* ZnPdSr2Si6 (space group Cm): PBE formation energy -0.36 eV per atom
* α-quartz SiO2 (space group P3221), (0001) surface, 9.2 Å film: PBE electron affinity 4.83 eV; vs expt.: SiO2 (amorphous): electron affinity = 0.9 eV (298 K)